Calculated properties

formula & case & functional & remark & mean initial-state chemical shift in O 1s binding energy with respect to the same sites in the defect-free host [eV] \\
\hline
a-InGaZnO$_{4}$ at a low density of 5.53 g/cm³ & 13 non-hydroxyl O atoms (those within 4 Å of the defect) at interstitial H (charge +1; as a hydroxyl; nearest metals In at 2.6 Å, In at 2.6 Å, Zn at 2.8 Å, Ga at 3.0 Å and Ga at 3.0 Å) & r²SCAN & not checked against measurements; a learned potential made the glass; without the cell's charged background, about 0.2 eV higher per unit of positive charge & 0.14 \\